Calculated properties

When a thin (100)-oriented layer of TiIrO4 (~10 Å thick ({110} of the parent tetragonal lattice), outermost O replaced by Se) is calculated with GGA-PBE, the E_vac − EF is 5.77 eV.
When the (110) surface of CaB6 (Pm-3m) (8.8 Å film) is calculated with HSE, the E_vac − EF is 5.06 eV. Experiment gives CaB6 (Pm-3m) a work function of 2.86 eV (thermionic emission).
When the rhombohedral Bi(11-20) surface (R-3m, no. 166) (film thickness 9.2 Å) is calculated with optB88-vdW, the E_vac − EF is 4.08 eV. In experiments on Bi (rhombohedral, R-3m), the work function is 4.4 eV (photoelectric).
We ran r²SCAN on the MoAlB MAB phase(001) surface (film thickness 6.2 Å) and found that its E_vac − EF is 4.42 eV.
We ran GGA-PBEsol on the monoclinic HfTiSi2(010) surface (P21/m, no. 11) (film thickness 5.5 Å) and found that its E_vac − EF is 4.00 eV.
We ran GGA-PBEsol on the trigonal ZrTa2C3(10-10) surface (P-3m1, no. 164) (film thickness 8.3 Å) and found that its E_vac − EF is 4.50 eV.
When the tetragonal Bi2O2Te(100) surface (I4/mmm, no. 139) (film thickness 5.9 Å) is calculated with LDA, the E_vac − EF is 4.26 eV.
When a thin (001)-oriented layer of CuAuSn (roughly 13 Å in thickness, outermost Sn sites occupied by Pb) is calculated with GGA-PBE (remark: doubtful), the E_vac − EF is 3.98 eV.
When the orthorhombic TiSi(010) surface (Cmmm, no. 65) (film thickness 12.4 Å) is calculated with PBE+rVV10L, the E_vac − EF is 3.68 eV.
When the (001) surface of AgCuSn (I4/mmm) (6.4 Å film) is calculated with r²SCAN (remark: doubtful: the k-mesh, or the interpolation on it, may be too coarse), the E_vac − EF is 4.06 eV.
We ran GGA-PBE on the (100) surface of CeNi2SiGe (I4mm) (4.1 Å film) and found that its E_vac − EF is 3.89 eV.
When the orthorhombic TaMo(010) surface (Cmmm, no. 65) (film thickness 14.0 Å) is calculated with GGA-PBE, the E_vac − EF is 4.63 eV.